First-principles data

Calculations on YCu3P2 (No. 12) with r2SCAN yield a volume-normalized absorption cross section of a small nanosphere in water (400–700 nm) of 13 μm²/μm³ and a volume-normalized absorption cross section of a small nanosphere in water (700–1350 nm) of 4.1 μm²/μm³. With HSE06, we obtain for CaBi2O(PO4)2 (Pnma) a calculated minimum direct energy gap of 3.91 eV, a calculated band gap in the presence of spin-orbit coupling of 3.36 eV and a calculated min. direct gap (incl. SOC) of 3.39 eV. With HSE06, we obtain for SrAu2SnSe4 (No. 23) a calculated minimum direct energy gap of 1.43 eV, a calculated band gap in the presence of spin-orbit coupling of 1.28 eV and a calculated min. direct gap (incl. SOC) of 1.40 eV. With r2SCAN + SOC, we obtain for AgZnF3 (No. 63) a valence-band spin splitting of 0.00 meV, a valence-band linear Rashba/Dresselhaus spin-splitting coefficient of 0.00 eV Å, a spin splitting of the conduction band of 0.00 meV and a conduction band spin splitting parameter αc of 0.00 eV Å. With r2SCAN+rVV10, we obtain for Y6Sn2BiTe3 (C2/m) (remark: metallic, and in good metals electrons carry most of the heat) a Pugh ratio (K/G) of 1.61, a longitudinal sound velocity vL of 4.19 km s⁻¹, a shear wave velocity of 2.44 km s⁻¹, an average speed of sound of 2.71 km s⁻¹, a Debye temp. of 259 K and a glass limit of κ_lat of 0.52 W/(m K). Calculations on AgPH2S4 (No. 1) with r2SCAN shifted to the HSE06 gap yield a n at 589 nm along the indicatrix axis 8° from the crystallographic c axis of 2.17, a refractive index at 589 nm nearly normal to the ac plane of 2.18 and a principal refractive index at 589 nm (32° from a) of 2.29. With r2SCAN+rVV10, we obtain for Tl4Ce3ScS8 (No. 166) a spontaneous magnetization of 0.082 T. With r2SCAN, we obtain for V2Ni6Pd (C2/m) an EFG Vzz (V) of 1.19 ×10²¹ V/m², an EFG asymmetry (V) of 0.01, an abs(CQ) for V of 1.49 MHz, a highest V NQR frequency of 0.320 MHz, an EFG Vzz (Pd) of -10.3 ×10²¹ V/m² and an EFG asymmetry (Pd) of 0.24. With r2SCAN, we obtain for MgZr4In (No. 65) a real part ε1 of the complex permittivity for 633 nm light of -0.30 and an ε2 at 633 nm of 22. Calculations on ferrobustamite (Ca5FeSi6O18) with r2SCAN+U yield a linear pressure coefficient of Eg of 1.9 meV/GPa, a calculated band gap volume deformation potential of -0.20 eV, a calculated hydrostatic deformation potential of the lowest direct gap (dE/d ln V) of -0.16 eV, a d ln M/d ln V of -0.01 and a bulk modulus (K) of 104 GPa. With r2SCAN, we obtain for Y6Rh2Ga (No. 71) a ρ × λ (worst axis) of 50.8 ×10⁻¹⁶ Ω m². With HSE06, we obtain for Al2SiO (No. 122) a calculated band gap of 0.00 eV. With r2SCAN, we obtain for RhIr2Pt (No. 99) an elastic tensor component C11 of 598 GPa, an elastic tensor component C12 of 155 GPa, an elastic tensor component C13 of 225 GPa, an elastic tensor component C33 of 490 GPa, an elastic tensor component C44 of 179 GPa and an elastic tensor component C66 of 146 GPa. Calculations on CuFeO (No. 129) with r2SCAN yield a ρ × λ (worst axis) of 165 ×10⁻¹⁶ Ω m². Calculations on MgIrIn4 (No. 140) with r2SCAN yield a bulk elastic modulus of 78 GPa. With r2SCAN+U, we obtain for InPuVCl6 (No. 163) a calculated minimum direct energy gap of 1.47 eV and a calculated band gap in the presence of spin-orbit coupling of 1.65 eV.